## Ca3InN3 [P6_3/m], (0001) face, thickness t = 5.0 Å
GGA-PBEsol results
electron affinity: 2.90 eV

## RuCu5 [C2/m], (1 0 0) face, thickness t = 15.4 Å
PET-OMAD-S (machine-learned potential) results
γ_surf: 1.83 J/m^2